Computed values

Crystal	Space group	Case	Method	Result
InSb3S6	R3m, no. 160	-	PBE+D3(BJ)	calculated bandgap energy 0.42 eV
TiNb4CN4	R3m, no. 160	under 5 GPa	DFT-LDA	mean density of states in a window of roughly ±0.2 eV centred on EF 0.436 states/eV per atom